{"formula": "wurtzite gallium mononitride", "case": "F_N, C1-symmetric defect with net charge 0", "xc": "RPBE at r²SCAN's lattice", "mean separation of the defect's fluorine atom from 2 neighbouring gallium atoms [Å]": 1.968}